{"formula": "Sc2MnSi2", "sg": "C2/m, No. 12", "xc": "r2SCAN", "volume [A^3/atom]": 17.2}
{"formula": "ScZr3N5", "sg": "Cm, No. 8", "xc": "r2SCAN", "volume [A^3/atom]": 13.3}